Simulation summary

| formula | symmetry | functional | remark | enthalpy of formation [eV atom⁻¹] |
|---|---|---|---|---|
| Ni5Sc | P6/mmm, #191 | SevenNet-l3i5 (machine-learned potential) | - | -0.3 |
| bulk Janus 3R-MoSSe | - | PW91 | doubtful: it includes the strain energy of another functional's geometry | -0.8 |